Within PW6B95-D3(BJ)//ωB97X-D3(BJ), the reactant complex of the gas-phase oxidative addition Cu(acac) + HI → CuH(acac)I (singlet; acac: acetylacetonate) (remark: not checked against measurements) is found to have a 298 K enthalpy referenced to the isolated reactants of -67.1 kJ/mol.